Calculated properties

| Compound | Case | Method | ¹⁷O C_Q [MHz] | net spin within the atom's Voronoi cell [electrons] |
|---|---|---|---|---|
| m-hafnium(IV) oxide | Co_{i} center, charge +3, spin 1, about Ci symmetry, nucleus: O with 1 Co at 1.84 Å and 3 Hf at 2.19 to 2.28 Å, 1.84 Å from the atom with the most spin, mean of 2 alike | r2SCAN on HSE06 geometries | -4.99 | 0.013 |